Simulation summary

| crystal | space group | functional | result |
|---|---|---|---|
| La2O2(SO4) (lanthanum oxysulphate) | C2/c | DFT (r2SCAN) | C44 61.9 GPa; C55 41.8 GPa; C66 31.5 GPa; C15 -6.8 GPa; C25 7.7 GPa; C35 4.4 GPa |
| Sr6NiIr | C2/m | r2SCAN+rVV10 | C46 -0.2 GPa |